At the GFN1-xTB (tight binding) level, Si7C3 (space group Cm, monoclinic) shows a calculated band gap of 0.00 eV.
At the PBEsol+SOC level, RbMnC3N3 (space group Fm-3m, cubic) shows a calculated band gap of 0.00 eV.
At the PBEsol+D3(BJ) level, AgAl3As2Se2 (space group P-4m2, tetragonal) shows a calculated band gap of 1.21 eV.
At the DD-r²SCANH level, half-Heusler TiPtGe (space group F-43m) (+1.2% shear strain between [001] and [110]) shows a calculated band gap of 1.38 eV.